Computed values

With optB88-vdW//rev-vdW-DF2, we obtain for the reaction SiH4* + Br* → SiH3* + HBr* on Si-terminated tetragonal MoSi2(112) (remark: not checked against measurements) a ΔE$_{rxn}$ (species adsorbed separately) of 0.76 eV.
Calculations on the reaction O-H* + HfCl4 → O-HfCl3* + HCl at a full inhibitor layer of trimethoxy(propyl)silane (bound by Si(nPr)(OMe)3 + H* → SiC5H13O2* + CH4O; 2.8 per nm²) on OH-terminated amorphous SiO$_2$ (4.1 OH nm⁻²) (1.45 nm² supercell) with HSE06-D3(BJ)//r²SCAN+rVV10 (remark: not checked against measurements; one patch of a glass that a learned potential made; the slab has a lower form) yield a reaction energy from the separated reactants to the adsorbed products of -0.07 eV.
With rev-vdW-DF2, we obtain for *CH$_3$C(O)$_2$CHC(CH)O + *O → *CH$_3$C(O)$_2$CHC(C)O + *OH on Ru(10$\bar{1}$1) (remark: not checked against measurements) a ΔE$_{rxn}$ (species adsorbed separately) of 0.07 eV.
With rev-vdW-DF2//r²SCAN+rVV10, we obtain for the reaction O-H* + HfCp(OMe)3 → O-Hf(OMe)3* + CpH (HfCp(OMe)3 = (cyclopentadienyl)trimethoxohafnium) on OH-terminated amorphous Al$_2$O$_3$ (7.2 OH nm⁻²) (1.11 nm² supercell) (remark: not checked against measurements; one patch of a glass that a learned potential made; other bonds change too; the slab has a lower form) a reaction energy from the separated reactants to the adsorbed products of -2.46 eV, a reaction energy from the separated reactants to the separated products of -1.84 eV and an energy required to desorb the gaseous product of 0.62 eV.
Calculations on detachment of the CCHCHCHCH ring from Ir(cyclo[CCHCHCHCH])(CO)$_2$* on Ir(211), with the ring and Ir(CO)$_2$ both remaining adsorbed with rev-vdW-DF2 (remark: this method puts whole depositions too far uphill) yield a ΔE$_{rxn}$ (species adsorbed separately) of 0.06 eV.
With RPBE//rev-vdW-DF2, we obtain for the reaction SiH3OH* → SiH3* + OH* on Ru/Si-terminated CsCl-type RuSi(110) (remark: not checked against measurements) a ΔE$_{rxn}$ (species adsorbed separately) of 0.60 eV.
With r²SCAN+rVV10//rev-vdW-DF2, we obtain for the reaction NH3* + Cl* → NH2* + HCl* on W(110) (remark: not checked against measurements) a ΔE$_{rxn}$ (species adsorbed separately) of 1.63 eV.
Calculations on the reaction MoH2(EtCp)2* → MoH2(cyclo[C(CH2CH2)CHCHCHCH])(EtCp)* + H* on Mo(110) with r²SCAN+rVV10//rev-vdW-DF2 (remark: this method puts whole depositions too far uphill) yield a ΔE$_{rxn}$ (species adsorbed separately) of -0.55 eV.